Computed values

Formula; System; Functional; Remark; Cl 2p3/2 binding energy shift relative to Cl bonded to Ge in gas-phase GeCl4 [eV]; Initial-state contribution to the chlorine 2p3/2 chemical shift from chlorine bonded to germanium in GeCl4 vapour [eV]; Final-state term of ΔBE(Cl 2p3/2) vs. gas-phase GeCl4 (reference Cl bonded to Ge) [eV]
amorphous HfO2 surface at a coverage of 6.7 OH per nm²; "Cl atom (in Cl3Ge; bonded to Ge; one of 3 alike) of reacted GeCl4 (split into Cl3Ge (on O) and Cl (on Hf)), coverage 0.84 per nm²"; r2SCAN ΔSCF on r2SCAN+rVV10 geometries; "not checked against measurements; one small patch, and a learned potential made the glass; other products may be lower"; -1.85; -0.98; -0.87